r2SCAN+rVV10 run on Al(111) (clean surface), surface Al atom (bonded to 2 Al, and to O and Mo of the adsorbate; 2.2 Å above the adsorbate-free surface's top heavy atom) beside the adsorbed product of the step MoO2Cl* → MoO2* + Cl* (earlier: MoO2Cl2 dissociates at its bond to Cl), at a coverage of 0.91/nm² (remark: the product may have lower forms) finished: shortest bond length Al-Al = 2.72 Å, longest bond length Al-Al = 2.80 Å, bond length Al-O (to the adsorbate) = 1.72 Å, bond length Al-Mo (to the adsorbate) = 2.82 Å